Computed values

We ran r2SCAN+rVV10 on a slab model of the tetragonal HfO2 (001) surface (P42/nmc, free-standing, 6 cation layers) (indexing cell 3.6 Å × 3.6 Å × 5.2 Å, HF uptake of 2 per 25 Å² per side) (remark: not checked against measurements; it may have no barrier to the lower form; only metastable) and found that its surface stress along the cell's 5.04 Å edge (positive if tensile) is -3.28 N/m, its surface stress perpendicular to the cell's 5.04 Å edge (positive if tensile) is -2.84 N/m and its magnitude of the shear surface stress along the cell's 5.04 Å edge is 0.28 N/m.

We ran r2SCAN+rVV10 on a free-standing (001) film of 2 cation layers cut from polar orthorhombic (Pca21) Hf0.5Zr0.5O2 (polar axis c, Hf and Zr in alternate planes, with 1 × (F⁻ added on the positive face and O replaced by F on the negative face) per 26 Å² cell) (remark: not checked against measurements; it may have no barrier to the lower form; only metastable) and found that its surface stress along the cell's 5.04 Å edge (positive if tensile) is 0.11 N/m, its surface stress perpendicular to the cell's 5.04 Å edge (positive if tensile) is -1.11 N/m and its magnitude of the shear surface stress along the cell's 5.04 Å edge is 0.49 N/m.